| Compound | Symmetry | Case | Theory | Remark | Result |
|---|---|---|---|---|---|
| barium copper oxide (Ba₆Cu₅O₁₅) | R32, #155 | - | DFT (r2SCAN) | - | ΔHf -1.70 eV atom⁻¹ |
| HfPtS4 | P1 | at 3 GPa | PET-MAD-S 1.6+D3(BJ) (machine-learned potential) | doubtful | volume 19.3 A^3/atom |